1. Sr-Ru-Al compound SrRu2Al9 [P6/mmm]: DFT (r2SCAN) ΔEf -0.45 eV per atom
2. CaRuSb2 [P4/nmm], 121Sb Mössbauer spectrum: DFT (r2SCAN) site-averaged isomer shift δIS (rel. to InSb) -0.13 mm/s
3. W-Pt-Zn compound WPt5Zn4 [P4/mmm]: DFT (r2SCAN) Pt–Zn nearest-neighbor distance 2.67 Å, W–Pt nearest-neighbor distance 2.76 Å
4. Na2B2S5 [Pnma]: DFT (r2SCAN) C11 33.5 GPa, C12 4.8 GPa, C13 16.7 GPa, C22 26.4 GPa, C23 6.6 GPa, C33 37.0 GPa
5. SrAu6Al [R-3m]: DFT (r2SCAN) EFG Vzz (Sr) -5.39 ×10²¹ V/m², (Vxx − Vyy)/Vzz at the Sr site 0.00, absolute value of eQV_zz/h at the strontium nucleus 39.8 MHz, highest ν_NQR(Sr) 6.63 MHz, EFG Vzz (Al) 5.45 ×10²¹ V/m², (Vxx − Vyy)/Vzz at the Al site 0.00
6. Sb2Te2S [R-3m]: r²SCAN+rVV10 C11 86.4 GPa, C12 21.3 GPa, C13 16.9 GPa, C33 33.0 GPa, C44 15.0 GPa, C14 -7.6 GPa
7. Sc3Te2Se [C2/m]: DFT (r2SCAN) Sc 3d electron count per atom (filled states) 2.0, occupied Sc 3d band center relative to the Fermi level -2.75 eV, Te 5s electron count per atom (filled states) 1.7, occupied Te 5s band center relative to the Fermi level -12.66 eV, Te 5p electron count per atom (filled states) 4.7, occupied Te 5p band center relative to the Fermi level -4.26 eV
8. Sc-Ir-Ga compound Sc2IrGa6 [Cmmm]: DFT (r2SCAN) DOS at the Fermi level 0.31 per eV per atom
9. scandium rhodium silicide (ScRhSi3) [Cmmm]: DFT (r2SCAN) volume per atom 16.5 A^3/atom
10. strontium palladium silicide (Sr2Pd6Si) [R-3m]: DFT (r2SCAN) mean Bader charge on strontium atoms 1.36 e, mean Bader charge on palladium atoms -0.59 e, mean Bader charge on silicon atoms 0.80 e
11. thallium ruthenium tungsten oxide (Tl2RuW3O12) [C2/m]: DFT (r2SCAN) absolute local spin moment on Ru including SOC 1.10 Bohr magnetons
12. Ca-La-Ag compound CaLaAg3 [Cmcm]: DFT (r2SCAN) shear modulus μ 14.9 GPa, tensile modulus 40.6 GPa, transverse contraction ratio 0.36, density 6.50 g cm⁻³, bulk modulus (K) 46.3 GPa, universal anisotropy 0.37
13. La-Pd compound La3Pd5 [P-62m]: DFT (r2SCAN) (remark: metallic, and in good metals electrons carry most of the heat) B/G 3.56, vl 3.76 km/s, transverse acoustic velocity 1.70 km/s, average elastic wave velocity vm 1.92 km/s, characteristic Debye temperature Θ 202 K, κ_min 0.50 W/(m K)
14. europium niobium chloride (EuNb6Cl18) [R-3]: r²SCAN+rVV10 net magnetic moment μ 0.02 μ_B/atom
15. CsSbSe2 [P2_1/c]: r²SCAN+rVV10 absolute value of eQV_zz/h at the antimony nucleus 299 MHz, highest ν_NQR(Sb) 82.7 MHz
16. Rb2Li4BiSb [Pmm2]: r²SCAN+rVV10 energy separation between the two highest valence bands 0.45 eV